Computed values

compound	space group	case	theory	defect's deepest level, from the nearer band edge [eV]	defect's acceptor level, above the valence-band top [eV]
AlIrI<sub>2</sub>Br<sub>4</sub>	#15	Be<sub>Al</sub>	r²SCAN+rVV10, against HSE06's band edges	0.75	0.75